Calculated properties

DFT-HSE06 predicts that SnGeSi$_{2}$O$_{8}$ (No. 1) (remark: doubtful: it includes the strain energy of another functional's geometry) has an E$_{mix}$ (ref. GeSiO$_{4}$ and SnSiO$_{4}$, both C2) of -6.768 meV per atom.